wolframite-type nickel tungstate, P atom occupying a Ni lattice site (PNi), substitution level 1/4
functional: HSE06
remark: not the ground state
ΔE_sub: 2.49 eV

Mg2AuAg (P4/mmm)
functional: HSE12s
DOS within ~0.4 eV of E_F: 0.248 states/eV per atom

K2O6ICl (Pm)
functional: PBEsol
remark: doubtful
m_h* (harmonic average over directions): 1.509 mₑ

Ca2Zn3GaGe4 (#115), neutral vacant Zn site (VZn) (5-fold site), relative to the pure elements, supercell of 30 atoms
functional: AM05
remark: doubtful: it includes the strain energy of another functional's geometry
energy of formation: 0.43 eV

Ti2Cu3Al (#65), (010) face, slab thickness = 19.0 Å
functional: r2SCAN
DOS within ~0.2 eV of E_F: 0.595 states/eV per atom
spin polarization near the Fermi level: 17.38 %
max. atomic spin moment m_s: 0.685 Bohr magnetons

ScIrSn (#189)
functional: r2SCAN
heat of formation: -0.87 eV atom⁻¹

PtPdSi2 (#26), (010) face, slab thickness = 18.0 Å
functional: PBEsol
calculated bandgap: 0.00 eV

YPt2Zn (#123), neutral Pt on the Zn site (PtZn), relative to the pure elements, supercell of 32 atoms
functional: HSE06
remark: doubtful: it includes the strain energy of another functional's geometry
energy of formation: 0.12 eV

TiS3 (P21/m)
functional: HISS
calculated largest energy gap near the Fermi level: 1.515 eV
calculated ε(lowest unoccupied) − ε(highest occupied): 1.515 eV
observed: band gap = 1.3 eV

ordered Cd0.5Hg0.5Te (#156), neutral Cd on the Te site (CdTe) (site 6 of 6), 36-atom supercell
functional: LDA
remark: doubtful
total magnetic moment per cell: 0.008 Bohr magnetons

LaCuO3 (#40), (010) face, slab thickness = 19.0 Å
functional: HSE06
calculated bandgap: 1.95 eV

ScZnIn2 (Cmcm), (001) surface, 7.4 Å film
functional: PBEsol
calculated bandgap: 0.00 eV

ordered CdS0.5Te0.5 (#160), neutral vacant S site (VS) (site 3 of 4), relative to the pure elements, supercell of 48 atoms
functional: r2SCAN+D3(BJ)
energy of formation: 3.07 eV

KCuTe (P-6m2), (11-20) surface, 6.6 Å film
functional: HISS
calculated bandgap: 2.68 eV

VPt8 (#139), (110) face, slab thickness = 17.6 Å
functional: r2SCAN+D3(BJ)-ATM+SOC
WF: 5.43 eV

SrRu2SiP (I4mm), Mn substituting for Ru, 1 in 10
functional: HSEsol
DOS within ~0.4 eV of E_F: 0.281 states/eV per atom
spin polarization near the Fermi level: -10.61 %
total magnetic moment per cell: 3.668 Bohr magnetons
max. atomic spin moment m_s: 3.810 Bohr magnetons

MoCoGa (#107)
functional: PBEsol
DOS within ~0.4 eV of E_F: 0.691 states/eV per atom
spin polarization near the Fermi level: 5.50 %
max. atomic spin moment m_s: 0.230 Bohr magnetons

Zr4TaN4 (I4/m), (001) surface, 6.9 Å film
functional: r2SCAN
average nearest-neighbor distance ⟨d_NN⟩: 2.189 angstrom
film thickness measured between the outermost atomic centers: 4.798 angstrom
shortest interatomic contact: 2.171 angstrom

ordered In0.5Ga0.5P0.5Sb0.5 (#156), Se atom occupying a Sb lattice site (SeSb), substitution level 1/9
functional: HSE06
calculated largest energy gap near the Fermi level: 0.630 eV
calculated ε(lowest unoccupied) − ε(highest occupied): 0.000 eV

LiO (Pnma), (001) surface, 12.3 Å film
functional: r2SCAN
E_surf: 1.04 J m⁻²

ordered In1.5Al0.5NAs (#8), (010) face, slab thickness = 5.5 Å
functional: PBEsol
E_surf: 0.61 J m⁻²

V2Pd5 (C2/c)
functional: r2SCAN
unit-cell edge length a: 12.26 angstrom
cell length b: 4.730 angstrom
cell parameter along the c axis: 7.073 angstrom
crystallographic density D_x: 10.30 g/cm³
average nearest-neighbor distance ⟨d_NN⟩: 2.667 angstrom
lattice angle β of the conventional cell: 94.34 degrees

ordered In0.125Ga0.875P (#119), As atom occupying a P lattice site (AsP) (next to 4 Ga), substitution level 1/16
functional: GW (G₀W₀@r2SCAN)
calculated largest energy gap near the Fermi level: 2.152 eV
calculated ε(lowest unoccupied) − ε(highest occupied): 2.152 eV

monoclinic lanthanum oxyorthosilicate, Nb atom occupying a Si lattice site (NbSi), substitution level 1/4
functional: PBEsol
total magnetic moment per cell: 1 Bohr magnetons
max. atomic spin moment m_s: 0.274 Bohr magnetons